Simulation summary

Compound  Space group  Theory  Remark  Calculated band gap [eV]
LaN₉  P-1  r²SCAN  -  3.31
Be₂DyPt₃  P6/mmm  r²SCAN  4f levels left out  0.00